Calculated properties

Task: estimate the SevenNet-0+D3(BJ) (machine-learned potential) result for BaSrSnTiO6 (F-43m).
Answer: shear modulus (Hill average) 93.58 GPa, Young's modulus (Hill average) 234.9 GPa, highest zone-centre vibration of the computed cell 783.1 cm⁻¹, Poisson's ratio (Hill average) 0.255, longitudinal speed of sound in a polycrystal 6.823 km/s and transverse speed of sound in a polycrystal 3.912 km/s

Q: What does SevenNet-0 (machine-learned potential) give for ordered W0.5Mo1.5PtAg (Pm)?
A: The shear modulus (Hill average) is 46.52 GPa and the Young's modulus (Hill average) is 128.9 GPa.